Simulation summary

Compound & Symmetry & Method & Remark & Result \\
\hline
La2Lu2S4TeSe & C2 & r2SCAN meta-GGA & doubtful & directionally averaged hole effective mass (harmonic mean) 1.016 m_0 \\
tetragonal Cl1 K2 Na1 O1 & P4/mbm, tetragonal & GGA-PBEsol & doubtful & directionally averaged hole effective mass (harmonic mean) 1.355 m_0 \\
monoclinic Cd2 Cs1 Na2 O4 Rb1 & Cm, monoclinic & r2SCAN meta-GGA & doubtful & directionally averaged hole effective mass (harmonic mean) 2.817 m_0 \\
monoclinic Nb1 S4 Y1 & P2/c, monoclinic & GGA-PBEsol & - & directionally averaged hole effective mass (harmonic mean) 0.403 m_0; GH 26.94 GPa; Hill-averaged Young's modulus 72.57 GPa; polycrystalline Poisson's ratio ν (Hill average) 0.347; longitudinal wave velocity of the polycrystalline aggregate 5.301 km s⁻¹ \\